When MgHg<sub>2</sub>Se<sub>3</sub> (space group #44) is calculated with r2SCAN+SOC (remark: doubtful: it includes the strain energy of another functional's geometry), the E<sub>form</sub> is -0.66 eV per atom.
When La<sub>5</sub>NiTe<sub>2</sub> (space group #55) is calculated with PBEsol, the E<sub>form</sub> is -0.87 eV per atom.
When KAg3ZrSe2S2 (space group Cmm2) is calculated with MS-PBEl, the E<sub>form</sub> is -0.78 eV per atom.
When Nb<sub>5</sub>Mo<sub>4</sub>Fe (space group #123) is calculated with HSE06 (remark: doubtful: it includes the strain energy of another functional's geometry), the E<sub>form</sub> is -0.06 eV per atom.
When HfZrS2Se2 (space group P21/m) is calculated with r2SCAN+D3(BJ), the E<sub>form</sub> is -1.72 eV per atom.
We ran r2SCAN+D3(BJ) on RbVN<sub>2</sub> (space group #227) and found that its E<sub>form</sub> is -0.96 eV per atom.
We ran LDA on a two-dimensional crystal of ordered Hf<sub>0.75</sub>Zr<sub>0.25</sub>S<sub>2</sub> (space group #166) (1 ML) (remark: doubtful: it includes the strain energy of another functional's geometry) and found that its E<sub>form</sub> is -1.65 eV per atom.
We ran PET-MAD-S 1.6 (machine-learned potential) on Zr3HfTi2GeSi2 (space group Amm2) and found that its E<sub>form</sub> is -0.79 eV per atom.
We ran MACE-MPA-0 (machine-learned potential) on YScGa<sub>2</sub>O<sub>6</sub> (space group #147) and found that its E<sub>form</sub> is -2.87 eV per atom.
We ran r2SCAN+SOC on ScAgAs<sub>2</sub> (space group #129) (remark: doubtful: it includes the strain energy of another functional's geometry) and found that its E<sub>form</sub> is -0.70 eV per atom.
When a two-dimensional crystal of ScBi<sub>2</sub>SbTe<sub>6</sub> (space group #6) (1 ML) is calculated with r2SCAN+D3(BJ), the E<sub>form</sub> is -0.46 eV per atom.
We ran SevenNet-l3i5 (machine-learned potential) on CoNiCu<sub>4</sub> (space group #166) and found that its E<sub>form</sub> is 0.48 eV per atom.
We ran PET-MAD-S 1.6 (machine-learned potential) on Sc<sub>3</sub>AsSe<sub>2</sub> (space group #12) and found that its E<sub>form</sub> is -1.79 eV per atom.
We ran r²SCAN on Ba<sub>2</sub>MgAgAl<sub>4</sub> (space group #12) and found that its E<sub>form</sub> is -0.17 eV per atom.
We ran r²SCAN on Hg2Zn3SeS3Te (space group Pm) and found that its E<sub>form</sub> is -0.53 eV per atom.
When CoAsO<sub>4</sub> (space group #12) is calculated with r2SCAN+D3(BJ), the E<sub>form</sub> is -1.28 eV per atom.
When WMo<sub>2</sub>Cr (space group #99) is calculated with PBEsol, the E<sub>form</sub> is 0.05 eV per atom.
We ran LDA on Ag3Br2Cl2 (space group P-1) (remark: doubtful: it includes the strain energy of another functional's geometry) and found that its E<sub>form</sub> is -0.51 eV per atom.
We ran HSE06 on Zr<sub>3</sub>AlO (space group #63) and found that its E<sub>form</sub> is -1.38 eV per atom.
When Y<sub>5</sub>Cu<sub>4</sub>Al (space group #123) is calculated with PBEsol, the E<sub>form</sub> is -0.27 eV per atom.
When MoAsP (space group #1) is calculated with LDA (remark: doubtful: it includes the strain energy of another functional's geometry), the E<sub>form</sub> is -0.43 eV per atom.
When Au3In5Sb (space group Imm2) is calculated with PET-MAD-S 1.6 (machine-learned potential), the E<sub>form</sub> is -0.24 eV per atom.
We ran PET-OMat-S (machine-learned potential) on ordered MgGeP<sub>0.5</sub>SbAs<sub>0.5</sub> (space group #5) and found that its E<sub>form</sub> is -0.14 eV per atom.
When Mg2Cd2Se3Te (space group C2) is calculated with LDA+SOC (remark: doubtful: it includes the strain energy of another functional's geometry), the E<sub>form</sub> is -0.79 eV per atom.